Calculated properties

We ran r2SCAN molecular dynamics on a recoiling Te atom in Sb2Te3 (tetradymite structure, bonded to 6 Sb, 140-atom cell at 0 K, at r2SCAN+rVV10's lattice, kicked about 3° off the line of one of its bonds, towards that neighbour, 3° from pointing at a bonded neighbour, 132° from the c axis, on a line that passes 0.2 Å from the Sb atom 3.2 Å ahead, one trajectory after a recoil of 9.09 eV) and found that its distance between the recoiling atom and its original site 8.04 fs into the recoil is 0.30 Å, its distance between the recoiling atom and its original site 11.11 fs into the recoil is 0.41 Å, its distance between the recoiling atom and its original site 17.37 fs into the recoil is 0.63 Å, its distance between the recoiling atom and its original site 24.02 fs into the recoil is 0.85 Å, its distance between the recoiling atom and its original site 36.49 fs into the recoil is 1.16 Å and its distance between the recoiling atom and its original site 51.8 fs into the recoil is 1.27 Å.
When gaseous CoCp(CO)(SMe2) (name: carbonyl(cyclopentadienyl)(dimethyl sulfide)cobalt) is calculated with G0W0@ωB97X-D3(BJ)//ωB97X-D3(BJ) (remark: not checked against measurements; a ground state's spin is unsure), the IE of occupied level 1, numbered from the top with degenerate levels merged is 6.3 eV, the IE of occupied level 2, numbered from the top with degenerate levels merged is 6.6 eV, the IE of occupied level 3, numbered from the top with degenerate levels merged is 7.1 eV, the IE of occupied level 4, numbered from the top with degenerate levels merged is 8.5 eV, the IE of occupied level 5, numbered from the top with degenerate levels merged is 8.5 eV and the IE of occupied level 6, numbered from the top with degenerate levels merged is 9.0 eV.
When the reaction CH3OH* → CH2OH* + H* on Ru(0001) precovered with 1.3 DMPD per nm² (1.59 nm² cell, dmpd: 2,4-dimethylpentadienyl) is calculated with optB88-vdW//rev-vdW-DF2 (remark: the same calculation in rev-vdW-DF2 missed its lab check on clean surfaces' barriers; the clean surface's cell may differ in width), the ETS(covered) − ETS(clean), both relative to the gas phase is 0.15 eV.
We ran rev-vdW-DF2 on homoepitaxial Rh adatom on Rh(100) (remark: this method missed its lab check) and found that its ΔEf (reference: Rh(s)) is 0.83 eV.
We ran HSE06 on r2SCAN+rVV10 geometries on monoclinic (P21/c) HfO2 with Al on 6.25% of the cation sites and Ta on 6.25% of the cation sites (clamped to the polar phase's (001) plane at 0% biaxial strain, in its own lowest orientation, one quasi-random Hf28Al2Ta2O64 cell) (remark: not checked against measurements) and found that its highest occupied level relative to that of the polar Pca2_1 film, aligned at the anions is -0.03 eV and its E_CBM − E_CBM(polar Pca21 film), aligned at the anions is -0.14 eV.
When bond scission SiHCl3* → SiCl3* + H* on Ru/Si-terminated CsCl-structure RuSi(110) bearing 6.2 coadsorbed CO per nm² (slab area 0.97 × 10⁻¹⁴ cm² per cell) is calculated with harmonic transition-state theory on rev-vdW-DF2 (remark: this method missed its lab check on clean surfaces' barriers; DFT didn't follow the whole path; may be too fast, as any rise to the separated fragments isn't counted), the log10 of the forward rate constant in s⁻¹ at 200 °C is 8.9, the log10 of the forward rate constant in s⁻¹ at 300 °C is 9.4, the log10 of the forward rate constant in s⁻¹ at 400 °C is 9.7 and the log10(sr) at 300 °C, with sr the reactive sticking coefficient without blocking by the layer is -2.7.
We ran HSE06 on r2SCAN geometries on an O atom (bonded to 1 Ga and 2 Zn; 2.95 Å from the defect) at an O vacancy holding one H (charge +1; as H on metal; the missing O was bonded to 1 Ga and 3 Zn; nearest metals Ga at 1.8 Å, Zn at 2.1 Å, Zn at 2.6 Å, Zn at 2.8 Å and Ga at 3.2 Å) in amorphous Ga-Zn oxide (Ga:Zn = 1:5) (remark: such values missed their lab check; a learned potential made the glass) and found that its ¹⁷O C_Q is 5.28 MHz.
When an Al atom (in C2H6Al; bonded to 2 C, and to 2 O of the surface) of the adsorbed product of the step O-H* + AlMe3 → O-AlMe2* + CH4 on bixbyite-phase Y2O3(111) after hydroxylation, with 3.1 OH/nm² in bridging positions (adsorbate coverage of 0.52 per nm²) is calculated with r2SCAN ΔSCF on r2SCAN+rVV10 geometries (remark: not checked against measurements; the product may have lower forms), the core-level shift (CLS) of Al 2p3/2 relative to aluminum coordinated to 3 C in the free AlMe3 molecule is -2.75 eV, the ΔBE_initial(Al 2p3/2) vs. Al bonded to 3 C in gas-phase AlMe3 is -1.63 eV and the ΔEFS, final-state Al 2p3/2 shift relative to Al with 3 C neighbours in free trimethylaluminium is -1.12 eV.
We ran r2SCAN+rVV10 on a single adsorbed titanium atom on (100)-oriented copper strained 3% in biaxial tension and found that its shortest distance to an Cu atom at the transition state of the lowest-barrier hop is 2.36 Å, its Δz from the clean surface's topmost atom, at the saddle point of the hop with the lowest activation energy is 1.72 Å, its QTAIM (Bader) charge at the saddle point of the lowest-barrier hop is 0.95 e and its magnitude of the adatom's Hirshfeld spin moment at the transition state of the lowest-barrier hop is 1.88 μ_B.
When tetragonal (P42/nmc) Hf0.5Zr0.5O2 with Gd on 6.25% of the cation sites, Ge on 3.12% of the cation sites and compensating vacancies on 1.56% of the O sites (stress-free, one quasi-random Zr15Hf14Gd2GeO63 cell) is calculated with r2SCAN+rVV10 (remark: not checked against measurements), the VRH bulk modulus is 203 GPa and the shear modulus (Voigt–Reuss–Hill average) is 64 GPa.
When interstitial hydrogen in amorphous indium gallium oxide (In:Ga = 1:1) (180-atom supercell, sample 1, EF at the CBM, referenced to ½H2) is calculated with DD-PBE0 (remark: a learned potential made the glass; not checked against measurements), the E_form (q = +1, most stable site) is -0.85 eV.
When the etch reaction NiF2(s) + H2(g) → NiHF(g) + HF(g) of NiF2(s) in P42/mnm is calculated with ωB97M-V//r2SCAN+rVV10 (remark: only r2SCAN+rVV10 has a lab check's verdict; a structure isn't fully relaxed), the overall reaction energy, normalised to the number of atoms removed is 4.33 eV.
When the aqueous cleavage of the Si-N bond of Si(CH3)(NH2)2-NHSiH3 (a cluster model of SiCN) by H3PO4 with H3O⁺ (3 further explicit waters, etchant at 1 mol/L, its parts already together, associative path) is calculated with r2SCAN-D4/SMD//B3LYP-D4 (remark: this method missed its lab check; the change with temperature is unreliable; probably overstates the barrier, as another protonated group would leave first; ωB97M-V's Si-N barriers are far below those from measured etch rates), the log₁₀(k_TST/s⁻¹) per bond (80 °C, [preassociated etchant] = 1 M) is 6.5 and the log₁₀(k_TST/s⁻¹) per bond (160 °C, [preassociated etchant] = 1 M) is 7.7.
We ran transition-state theory with Eckart tunneling on r2SCAN-D4//ωB97X-D3(BJ) on the ligand-exchange pathway from RuOF4 + AlH(CH3)2 to RuH(O)F3 + Al(CH3)2F in the gas phase (remark: not checked against measurements; a far lower saddle may exist; overstated, as the saddle lies below the reactants) and found that its log10(k∞/cm³ molecule⁻¹ s⁻¹) at 100 °C is -9.5, its log10(k∞/cm³ molecule⁻¹ s⁻¹) at 200 °C is -9.7, its log10(k∞/cm³ molecule⁻¹ s⁻¹) at 300 °C is -10.2 and its log10(k∞/cm³ molecule⁻¹ s⁻¹) at 400 °C is -10.8.
When substitutional gallium on the tin site neighboring substitutional zinc on the tin site in cassiterite (SnO2) (charge -2, spin 1/2, about Cs symmetry, nucleus: Ga with 6 O at 1.93 to 2.09 Å, part of the defect, 2.09 Å from the atom with the most spin) is calculated with r2SCAN on HSE06 geometries (remark: the isotropic part lacks core polarization; in a test radical the isotropic part was over 25% off the all-electron value), the A_iso(⁶⁹Ga) is -48.8 MHz and the ⁶⁹Ga anisotropic hyperfine parameter b (A∥ = a + 2b) is -0.64 MHz.
We ran DFT (r2SCAN) on an O atom (bonded to 1 Ga and 3 Zn; 3.46 Å from the defect) at an O vacancy with one H 2.5 Å away (charge -1; as H on metal; the missing O was bonded to 2 Ga and 2 Zn; the metals nearest to the vacant site are Zn at 1.6 Å, Ga at 2.1 Å, Ga at 2.2 Å, Zn at 2.4 Å and Ga at 3.6 Å) in amorphous gallium-zinc oxide (2:1 Ga:Zn) (remark: such values missed their lab check; a learned potential made the glass; metals trap two of the electrons) and found that its ¹⁷O C_Q is 1.00 MHz and its EFG asymmetry parameter η is 0.84.
When an unsupported (-111) nanosheet comprising 6 cationic layers of m-ZrO2 (P21/c) (p(2×1), clean surfaces, 1 Si on Zr sites per 89 Å², dopants in the central layers) is calculated with r2SCAN+rVV10 (remark: not checked against measurements), the average effective coordination number of Si is 4.0, the average length of the bonds formed by silicon is 1.672 Å, the ⟨q_Bader⟩ of Si is 3.19 e and the average bond vector change in regions remote from the dopants is 0.06 Å.
We ran LAK with a full core hole on r2SCAN geometries on a hydroxyl's O at interstitial H (charge +1) in amorphous In-Ga-Zn oxide (In:Ga:Zn = 5:1:3) (remark: such values missed their lab check; a learned potential made the glass; some sites aren't minima in HSE06; some sites include a lasting rearrangement of the glass) and found that its O K-edge onset shift relative to the same atom without the defect, averaged over 25 sites is 1.94 eV, its chemical shift of the O K absorption edge onset relative to the same atom with no defect (bottom of the range over 25 sites) is 1.47 eV, its shift of the O K-edge absorption threshold with respect to the same atom in the absence of the defect, maximum across 25 sites is 2.38 eV, its 1σ spread in the O K-edge onset shift across 25 sites is 0.27 eV, its O K-edge onset shift relative to the same atom without the defect, averaged over the 8 sites bonded to 2 In and 1 Zn is 2.03 eV and its edge-onset shift of the O K-edge X-ray absorption, same atom with versus without the defect, mean over 7 sites bonded to 3 In is 1.81 eV.
When substitutional silver on the titanium site in antiferrodistortive SrTiO3 (charge -1, spin 1, about C1 symmetry, nucleus: O with 2 Ti at 1.93 to 1.98 Å and 2 Sr at 2.61 to 2.67 Å, 5.85 Å from the atom with the most spin, mean of 2 alike) is calculated with hybrid DFT (HSE06) (remark: some of the distortion may be the host's own), the ¹⁷O A-tensor eigenvalue of smallest magnitude is -1.78 MHz, the intermediate-magnitude principal value of the ¹⁷O hyperfine tensor is -1.82 MHz, the ¹⁷O principal hyperfine coupling constant (largest in magnitude) is -4.65 MHz and the core-polarization contribution to the ¹⁷O isotropic hyperfine coupling constant is 0.72 MHz.
When the band of the symmetric C-H stretch of CH2 bonded to two C (2 modes per cell) at the reacting site after the step O-H* + SiMe3(NC4H8) → O-SiMe2(NC4H8)* + CH4 on α-cristobalite SiO2(101) with 4.9 single silanols per nm² (1.6 nm² cell) is calculated with DFT (PBEsol) (remark: the product may have lower forms), the bond length averaged over the stretching bonds is 1.102 Å.
When gaseous MoO2H(iPr-amd) (name: (N,N'-diisopropylacetamidinato)hydridodioxomolybdenum) is calculated with binary-encounter-Bethe (BEB) theory on Hartree-Fock orbitals with an ωB97M-V threshold (remark: not checked against measurements), the total electron-impact ionization cross section at 70 eV is 29.0 Å², the total electron-impact ionization cross section at 100 eV is 29.0 Å², the total electron-impact ionization cross section at 200 eV is 23.8 Å², the total electron-impact ionization cross section at 500 eV is 14.3 Å² and the total electron-impact ionization cross section at 1000 eV is 8.77 Å².
When a surface W atom (bonded to 10 W, and to P of the adsorbate; level with the adsorbate-free surface's top heavy atom) beside reacted BuPO3H2 (split into C4H10O2P (on W) and OH (on W)) on pristine tungsten (110) substrate (adsorbate coverage of 0.67 per nm²) is calculated with PBEsol ΔSCF on r2SCAN+rVV10 geometries (remark: its lab check passed, but had no case like this; other products may be lower), the BE(W 4f7/2) relative to the Fermi edge with single-line experimental calibration is 30.91 eV and the W 4f7/2 binding energy shift relative to the substrate peak is -0.48 eV.
We ran DD-RSH-CAM on substitutional tungsten on the barium site in rhombohedral BaTiO3 and found that its ZPL position for hole capture by a center of charge +3 is 3.40 eV, its relaxation energy for hole capture in charge state +3 is 0.99 eV, its average phonon energy ⟨ħω⟩ for hole trapping at a defect of charge +3 is 75 meV, its lower bound to the Huang-Rhys S factor for hole capture at a centre in charge state +3 is 13.2, its classical activation barrier to radiationless hole capture at a centre of charge +3 is 1.47 eV and its PL peak position for radiative hole capture by the +3 charge state is 2.41 eV.
We ran rev-vdW-DF2 with spin-orbit coupling on monolayer CdCl2 on monolayer ZrSe2 in antiparallel AbC BaC stacking (anion positions in capital letters, lowest plane first, strained to remove the lattice mismatch) (remark: not checked against measurements) and found that its VB edge position at Γ relative to E_vac on the upper side is -5.605 eV, its contribution of layer 1 from the bottom to the valence band maximum is 100 %, its contribution of layer 2 from the bottom to the valence band maximum is 0.00 %, its conduction band minimum at M relative to the top vacuum level is -5.288 eV, its wavefunction weight on layer 1 from the bottom at the conduction band edge Ec is 99 % and its wavefunction weight on layer 2 from the bottom at the conduction band edge Ec is 1 %.
When N on O's site next to interstitial Li in monoclinic HfO2 in P21/c (charge -1, spin 1/2, on the O site with 4 Hf at a mean 2.20 Å, about C1 symmetry, nucleus: Hf with 7 O at 2.04 to 2.26 Å, 5.76 Å from the atom with the most spin) is calculated with PBEsol on HSE06 geometries (remark: hardly checked against measurements for such a metal; this charge is never the stable one; the orbital term is left out, and may be large; the isotropic part lacks core polarization), the ¹⁷⁷Hf Fermi contact hyperfine interaction is 15.4 MHz and the ¹⁷⁷Hf dipolar HFC A_dip (A∥ = A_iso + 2A_dip) is -0.69 MHz.
When an O atom (bonded to 2 In and 2 Zn at 1.93 to 2.21 Å) in non-crystalline In–Ga–Zn oxide with [In]:[Ga]:[Zn] = 5:1:6 (quenched structure 5, no defects) is calculated with LAK on r2SCAN geometries (remark: such values missed their lab check; a learned potential made the glass), the ¹⁷O C_Q is 1.25 MHz.
We ran hybrid DFT (HSE06) on amorphous Ga-Zn-O (Ga:Zn = 1:2) containing one interstitial O2 molecule (mean over positions adjacent to cavities, electron chemical potential at the CBM, measured from O2 gas) (remark: a learned potential made the glass; not checked against measurements, and a related check on crystals missed; without dispersion) and found that its formation energy in charge state 0 is 0.52 eV, its formation energy in charge state -1 is -0.22 eV and its formation energy in charge state -2 is -0.89 eV.
We ran DFT (PBEsol) on rutile-structured TiO2 with Ti-site co-substitution of 1 Y and 1 V per 16-f.u. supercell (lowest in energy of the arrangements tried, relaxed to σij = 0, Cm space group, indexed on the ideal rutile cell with a ≤ b) (remark: the same calculation in PBEsol on the r2SCAN+rVV10 structure missed its lab check; the rutile cell can't hold a distortion that may lower it; its symmetry isn't settled) and found that its aa component of the electronic dielectric tensor is 6.89, its ion-clamped dielectric constant along b is 6.89 and its ε^∞_cc is 8.21.
When the band of the Al-O stretch of OH bonded to two Al and Hf (one mode per cell) at the reacting site before the step O-HfCl3* + H2O → O-HfCl2(OH)* + HCl (earlier: HfCl4 binds at O-H and loses Cl as HCl) on α-Al2O3(0001) (hydroxylated, bridging OH: 15.3 nm⁻²) (computational cell 1.4 nm² in area) is calculated with rev-vdW-DF2 (remark: not checked against measurements; less sure, as it couples to atoms that were held), the integrated IR absorption intensity per cell, polarised along the surface normal is 10 km/mol.
When the reaction Si2Cl6* → 2 SiCl3* on Si-terminated CoSi2(111) precovered with 2.7 Me-amd per nm² (1.49 nm² cell, Me-amd: N,N'-dimethylacetamidinate) is calculated with rev-vdW-DF2 (remark: this method missed its lab check on clean surfaces' barriers; the layer has a lower arrangement that the search missed; the barrier may be too low, as DFT didn't follow the whole path), the forward activation barrier from the adsorbed reactant is 0.76 eV and the transition-state energy referenced to the vapor-phase reactant is 0.20 eV.
When rutile TiO2 with 1 Dy for Ti and 1 interstitial H in 16 formula units (lowest arrangement found, stress-free, space group P1, the ideal rutile cell's axes a ≤ b, single domain at 0 K and fixed strain) is calculated with DFT (PBEsol) (remark: the same calculation in r2SCAN+rVV10 missed its lab check; the rutile cell can't hold a distortion that may lower it; the cell is polar, so this may be a frozen ferroelectric's response; undoped rutile TiO2 comes out much too soft), the ⟨εs⟩ is 234, the static dielectric constant along a is 174, the static εr along b is 231 and the zero-frequency relative permittivity for E ∥ c is 297.
We ran ωB97M-V/C-PCM//B3LYP-D4 on the aqueous cleavage of the Si-Si bond of SiF-Si across the dimer of a nine-atom cage cut from Si(100) and capped with H (a cluster model of silicon) by F⁻ (1 M etchant, 3 more waters treated explicitly, associative channel) (remark: this method missed its lab check) and found that its activation free energy at 25 °C (largest rise from the reactants or any earlier minimum) is 31.2 kJ mol⁻¹ and its log10 of the pseudo-first-order Eyring rate constant per bond in s⁻¹ at 25 °C and 1 mol/L etchant is 7.3.